Calculated properties

r²SCAN gives ordered Sn0.125Si0.875 (P-43m) (+1.5% uniaxial strain along [110]) a lowest Γ-point phonon frequency excluding acoustic modes (imaginary reported as negative) of 107.5 cm-1.